{"formula": "orthorhombic PdSn₂(210) slab", "sg": "Cmce", "xc": "r²SCAN", "work function [eV]": 4.4}